First-principles data

Formula & Symmetry & Case & Theory & Distance from the Ru atom to its nearest neighbour, Se (charge +2) [Å] & Distance from the Ru atom to its nearest neighbour, Zn (charge +1) [Å] & Distance from the Ru atom to its nearest neighbour, Zn (charge 0) [Å] \\
\hline
MgZnSe2 & P-4m2 & interstitial Ru, an ordered alloy & DD-RSH-CAM & 2.66 & 2.65 & 2.56 \\